RbCaBrI2 in P21/m, No. 11, (0 1 0) surface plane, 9.2 Å thin film by PBEsol+D3(BJ) → calculated minimum vertical band gap 3.516 eV
Pb4SnSe2Te3 in C2/m, No. 12 by HSE → calculated minimum vertical band gap 0.751 eV
Ba4As2O in I4mm, (100) surface, 5.1 Å film by SCAN+rVV10 → calculated minimum vertical band gap 0.902 eV
Rb2MgHF3, (100) film, about 10 Å thick ({100} on the underlying tetragonal axes), with Tl for the outermost Rb by WC → calculated minimum vertical band gap 2.561 eV
LaCuS2 in P3m1, No. 156, (11-20) surface plane, 10.1 Å thin film by HSE12 → calculated minimum vertical band gap 3.021 eV
LiSrAs in Pnma, No. 62, (0 1 0) surface plane, 9.0 Å thin film by HSE → calculated minimum vertical band gap 1.541 eV
KAg2PSe4 in I-42m, No. 121 by HISS → calculated minimum vertical band gap 2.382 eV, direction-averaged hole mass mh (harmonic mean) 0.519 m_e
AsS2 in C2, No. 5, free-standing 2D crystal, thickness of 2 layers by HSE06+D3 → calculated minimum vertical band gap 3.281 eV, direction-averaged hole mass mh (harmonic mean) 0.580 m_e
Rb3AuI2 in I4/mmm, No. 139, (1 0 0) surface plane, 10.2 Å thin film by HSE → calculated minimum vertical band gap 3.378 eV
In4P2AsSb in P3m1, No. 156 by HSE (remark: doubtful: the run may have ended in a false, metastable or unconverged electronic or spin state) → calculated minimum vertical band gap 0.232 eV
PtPS in P213, No. 198, (0 0 1) surface plane, 11.6 Å thin film by r²SCAN → calculated minimum vertical band gap 0.351 eV
Al2GeS in I-42d, No. 122 by EV93 → calculated minimum vertical band gap 1.862 eV
Rb2KCoH6 in Fm-3m, No. 225 by HSE → calculated minimum vertical band gap 4.385 eV
NaSnF2Cl in P21/m, (110) surface, 10.0 Å film by GGA-PBEsol → calculated minimum vertical band gap 3.757 eV
Ba2TeH2 in I4/mmm by GGA-PBEsol → calculated minimum vertical band gap 1.602 eV
In4GaP4As in I-4m2, No. 119, (1 0 0) surface plane, 4.1 Å thin film by HSE → calculated minimum vertical band gap 2.001 eV
HfSHBr in R3m, sheet, 2 layers by LDA (VWN) → calculated minimum vertical band gap 0.732 eV
CsTlCu2Cl4 in I222, No. 23, (0 1 0) surface plane, 4.0 Å thin film by HISS → calculated minimum vertical band gap 5.223 eV
Zn2ZrF8 in C2/m, No. 12, (0 0 1) surface plane, 12.8 Å thin film by HSE → calculated minimum vertical band gap 7.117 eV
Tl3AsSe3 in R3m, No. 160, (11-20) surface plane, 4.9 Å thin film by GGA-PBEsol → calculated minimum vertical band gap 1.688 eV [expt.: bulk Tl3AsSe3 (R3m): band gap 1.3 eV]
Rb2PdCl3I in Amm2, No. 38, (1 1 0) surface plane, 6.2 Å thin film by HSE → calculated minimum vertical band gap 2.807 eV
Ga3BNAs3 in Cm, No. 8, (0 1 0) surface plane, 9.1 Å thin film by GGA-PBEsol → calculated minimum vertical band gap 0.744 eV
SnTaNbO6 in Cm, (010) surface, 5.8 Å film by LDA → calculated minimum vertical band gap 2.794 eV
Cs3K2AgSb2 in R-3m, No. 166, (11-20) surface plane, 9.3 Å thin film by optPBE-vdW (remark: doubtful: the gap is so narrow that the bands may be crossed or inverted) → calculated minimum vertical band gap 0.100 eV